{"compound": "thermal ALD of Ru on Ru(0001) from Ru(Me-amd)2(CO)2, then HI, then H2", "system": "doses: 10 Pa for 2 s then 100 Pa for 10 s then 100 Pa for 10 s, with 5 s purges, Me-amd: N,N'-dimethylacetamidinate", "method": "a mean-field microkinetic model on optB88-vdW//rev-vdW-DF2 (worse than guessing on published processes)", "remark": "this model missed its lab check; the precursor already loosens a ligand as it lands; the model has no sink for the precursor's carbon, so any that stays limits growth; self-limited growth, with solid C favoured", "net Ru loading per cycle at T = 300 °C [atoms/nm²]": 1.8}